DFT results

[r²SCAN+rVV10] a free-standing (101) film of 8 cation layers cut from tetragonal (P42/nmc) Hf0.5Zr0.5O2, indexed on a 3.6 × 3.6 × 5.2 Å cell, Hf and Zr in alternate planes, with 4 H2O taken up on each face per 45 Å² cell (remark: not checked against measurements): surface stress along the cell's 7.16 Å edge (positive if tensile) = -1.54 N/m, surface stress perpendicular to the cell's 7.16 Å edge (positive if tensile) = 1.01 N/m, magnitude of the shear surface stress along the cell's 7.16 Å edge = 0.00 N/m